Computed values

SnO2 (P42/mnm) with P on 2.08% of the Sn sites (5.7×10²⁰ cm⁻³) (periodic array of neutral dopants, at the undoped r2SCAN lattice, no spin-orbit coupling) was studied in r2SCAN (remark: the same calculation in HSE06 missed its lab check), where its calculated change in the band gap on doping (between the host-like band edges) equals -0.171 eV. Within r²SCAN + transition-state theory with a kT/h prefactor, a Si dangling bond (backed by two Si and one Ge, a centre of the Pb family) near the interface of SiO2 on Si0.5Ge0.5(001) strained to the silicon lattice (0.9 Å into the Si0.5Ge0.5 from interface 1, total charge 0, reaction: Si-H + H2O → Si-OH + H2) (remark: one path at one site in one model; the reactants have a lower arrangement; not checked against measurements) is found to have a log10 of the zero-point-corrected forward rate per second (at 125 °C) of -2.5 and a log10 of the zero-point-corrected forward rate per second (at 400 °C) of 4.0.